Calculated properties

| crystal | system | method | remark | mean bond distance around Mg [Å] | effective co-ordination number of magnesium | mean bond distance around Ti [Å] | effective co-ordination number of titanium |
|---|---|---|---|---|---|---|---|
| anatase TiO2 with 1 Mg for Ti and 1 interstitial Mg in 16 formula units | lowest arrangement found, stress-free, space group Pmm2 | r²SCAN+rVV10 | not checked against measurements | 1.998 | 5.2 | 1.946 | 5.8 |